Computed values

| Formula | Space group | Case | Functional | Near-Fermi-level density of states (DOS, window half-width ≈ 0.4 eV) [states/eV per atom] |
|---|---|---|---|---|
| Nb2V5Mo5 | No. 12 | neutral vanadium vacancy (Vac_V) (next to 6 Mo, 4 Nb and 4 V), periodic cell with 36 atoms | r²SCAN | 0.951 |
| Sc4PAsSb2 | No. 10 | Te replacing As (TeAs), site fraction 1/4 | GGA-PBEsol | 0.268 |